Calculated properties

Ni2Si in Pnma, Cd migration by the vacancy mechanism, on Ni's site, paired with a vacancy of Ni, axes b < a < c; r2SCAN; Q_B(Cd, TS) from Bader charge analysis 0.27 e; transition-state cadmium magnetic moment 0 μB; defect relaxation volume in the saddle-point configuration 11.4 Å^3; shortest Cd-Ni interatomic distance at the saddle point 2.47 Å; shortest Cd-Si interatomic distance at the saddle point 2.60 Å